According to DFT (r2SCAN), rutile-type ZrO2 has a Hill-averaged shear modulus G_H of 98.91 GPa, an isotropic Young's modulus in the Voigt–Reuss–Hill (VRH) scheme of 257.1 GPa, an elastic constant C11 of 260.8 GPa, an elastic constant C12 of 185.5 GPa, an elastic constant C13 of 150.1 GPa and an elastic constant C33 of 467.7 GPa. When ZrO2 (monoclinic, P21/c) is measured, the shear modulus is 96.5 GPa. When ZrO2 (phase not stated) is measured, the Young's modulus is 205 GPa (298 K).